Simulation summary

We ran PBEsol on Nb3Ta4N7 [P-6m2] and found that its elastic constant C33 is 843.2 GPa, its elastic constant C44 is 246.4 GPa and its Poisson's ratio (Hill average) is 0.204. We ran r2SCAN on a (100) slab of RhCaGeSi2 [I4mm] (8.3 Å film) (remark: doubtful) and found that its density of states within about 0.2 eV of the Fermi level is 0.475 states/eV per atom.